Computed values

| Compound | Symmetry | Case | Theory | Remark | ⁹¹Zr quadrupole coupling constant CQ [MHz] |
|---|---|---|---|---|---|
| monoclinic zirconia | P2_1/c, no. 14 | F–Y complex (F_O–Y_Zr), charge -1, spin 1/2, on the O site with 3 Zr at a mean 2.09 Å, about C1 symmetry, nucleus: Zr with 7 O at 2.05 to 2.29 Å, 5.71 Å from the atom with the most spin | PBEsol on HSE06 geometries | not checked against measurements | -24.2 |
| ordered Hf0.5Zr0.5O2 | Pc, no. 7 | La–H complex (La_Hf–H_i), polar orthorhombic phase, Hf and Zr in alternate (001) planes, charge -1, spin 1/2, about C1 symmetry, nucleus: Zr with 7 O at 2.07 to 2.30 Å, with the most spin | r2SCAN on HSE06 geometries | not checked against measurements; this charge is never the stable one | 36.8 |